1. cubic intermetallic Y2CoIr in Fm-3m: r²SCAN net magnetization 0.0 μB per atom